Calculated properties

1. trigonal PbGeCS [P3m1, #156]: rev-vdW-DF2 volume 19.0 Å³/atom
2. Ge2S3Se [P3m1]: PBE+D3(BJ) volume 20.0 Å³/atom
3. monoclinic In₂GaAlSb₄ [Pm, #6]: GGA-PBEsol volume 31.6 Å³/atom
4. trigonal Ge₃Sn [P3̄m1, #164]: r²SCAN volume 25.8 Å³/atom